* baddeleyite (ZrO2), V_O–V_O center, charge +1, spin 1/2, on the O site with 4 Zr at a mean 2.21 Å and the O site with 3 Zr at a mean 2.09 Å, about C1 symmetry, nucleus: Zr with 7 O at 2.05 to 2.28 Å, 6.3 Å from the atom with the most spin: PBEsol on HSE06 geometries (remark: hardly checked against measurements for such a metal; much of the isotropic part may be the PAW potential's error; the isotropic part is numerically unsure by about 3 MHz; the orbital term is left out, and may be large; the isotropic part lacks core polarization) isotropic ⁹¹Zr hyperfine coupling a -7.47 MHz
* HfZrO4 in Pc, point defect Ti_Hf, polar orthorhombic phase, Hf and Zr in alternate (001) planes, charge -2, spin 1, about C1 symmetry, nucleus: Zr with 7 O at 2.05 to 2.34 Å, 3.38 Å from the atom with the most spin: r2SCAN on HSE06 geometries (remark: hardly checked against measurements for such a metal; the isotropic part is numerically unsure by about 3 MHz; the isotropic part lacks core polarization; in a test radical the isotropic part was over 25% off the all-electron value) isotropic ⁹¹Zr hyperfine coupling a 3.20 MHz
* ZrSiO4 in I41/amd, vacancy of Zr, charge +1, spin 1/2, about C1 symmetry, nucleus: Zr with 8 O at 2.00 to 2.38 Å, 2.38 Å from the atom with the most spin: r2SCAN on HSE06 geometries (remark: the state is in doubt; the isotropic part is numerically unsure by about 3 MHz; the isotropic part lacks core polarization; in a test radical the isotropic part was over 25% off the all-electron value) isotropic ⁹¹Zr hyperfine coupling a 6.99 MHz